When the (100) surface of ZrV2B2 [I4/mmm] (5.1 Å film) is calculated with mBEEF (remark: doubtful), the vacuum work function is 3.99 eV. When the (11-20) face of BTeZr2 [No. 194] (7.2-Å-thick slab) is calculated with r2SCAN, the vacuum work function is 3.75 eV. When the (1 1 0) face of N4Nb2TaTi [No. 99] (6.5-Å-thick slab) is calculated with r2SCAN+D3(BJ)-ATM, the D(E) averaged from about 0.2 eV below to about 0.2 eV above E_F is 0.351 states/eV per atom. When a gallium dopant on an antimony site (next to 4 Ca and 8 Sb) in CaSb2 [No. 70] (substitution level 1/16) is calculated with r2SCAN (remark: doubtful), the D(E) averaged from about 0.4 eV below to about 0.4 eV above E_F is 0.304 states/eV per atom. When the (0 1 0) face of Fe9Ge [No. 12] (4.0-Å-thick slab) is calculated with r2SCAN, the calculated bandgap energy is 0.00 eV. We ran r2SCAN+D3(BJ) on AsSiTe2Ti2 [No. 115] and found that its a-axis length is 3.583 angstrom, its lattice parameter c is 9.677 angstrom, its density is 6.067 g/cc, its average nearest-neighbor distance is 2.679 angstrom and its avg. interlayer spacing is 9.677 angstrom. We ran r2SCAN+D3(BJ) on Br2Sc2Si [No. 12] and found that its D(E) averaged from about 0.4 eV below to about 0.4 eV above E_F is 0.192 states/eV per atom. We ran HSE03 on a germanium dopant on an arsenic site in AsBr2Ca3Cl [No. 123] (substitution level 1/4) (remark: doubtful) and found that its calculated maximum bandgap in the neighbourhood of the Fermi energy is 1.561 eV and its calculated E_gap (HOMO-LUMO) is 0.000 eV. We ran SevenNet-0 (machine-learned potential) on Cl6MgMn2 [No. 12] (remark: not the ground state; doubtful: it includes the strain energy of another functional's geometry) and found that its formation energy is -1.43 eV atom⁻¹. We ran r2SCAN+SOC on the neutral indium vacancy in BiInPt5 [No. 123] (supercell of 28 atoms) and found that its D(E) averaged from about 0.4 eV below to about 0.4 eV above E_F is 0.521 states/eV per atom. We ran r2SCAN on Sb substituting for As in Sr2Mn3As2O2 [C2/m] (1 in 8) and found that its a-axis length is 5.848 angstrom, its length of lattice vector b is 5.847 angstrom, its lattice parameter c is 10.04 angstrom, its doped-site bond distance d_avg, averaged over the 4 nearest neighbours is 2.750 angstrom and its relative change in volume per atom is 1.327 %. We ran PBEsol on SSb2W [No. 12] and found that its lowest Γ-point phonon frequency excluding acoustic modes (imaginary reported as negative) is 34.60 cm^-1. We ran PBEsol on the (100) surface of LaAg2Zn2 [I4/mmm] (6.4 Å film) and found that its D(E) averaged from about 0.2 eV below to about 0.2 eV above E_F is 0.726 states/eV per atom. We ran r2SCAN on the neutral gallium vacancy (site 1 of 2) in Ga2Ge3N8Zn3 [No. 81] (supercell of 32 atoms) and found that its net spin magnetic moment per cell is 3 Bohr magnetons and its highest spin moment of any atom is 0.539 Bohr magnetons. We ran HSE06 on a neutral chromium antisite on the palladium site (next to 4 Cr and 8 Pd) in CrPd6V [No. 123] (supercell size: 32 atoms, reference: pure elements) (remark: doubtful: it includes the strain energy of another functional's geometry) and found that its energy of formation is 0.04 eV. We ran LDA on Pt2Si2TiZr [No. 160] and found that its calculated maximum bandgap in the neighbourhood of the Fermi energy is 1.113 eV and its calculated E_gap (HOMO-LUMO) is 1.113 eV.